Simulation summary

r²SCAN+U gives double perovskite CaFeO<sub>6</sub>Ti<sub>2</sub> a K<sub>0</sub> of 208 GPa.